formula; symmetry; system; theory; remark; WF shift vs. the pristine surface [eV]
copper; Fm-3m, #225; cobalt impurity atom on the (111) facet, substitutional Co in the Cu edge row of a close-packed step (type B, triangular microfacet), Co–Co spacing 7.6 Å along the step, unreconstructed vicinal (332) with 11.7 Å terraces; DFT (PBEsol); converged only to about 0.04 eV; 0.05